Simulation summary

Formula & Symmetry & Theory & Mean interband ε2 from 800 to 2500 nm \\
\hline
monoclinic Sc$_{2}$Rh$_{3}$Ga$_{2}$ & C2/m & r2SCAN meta-GGA & 29 \\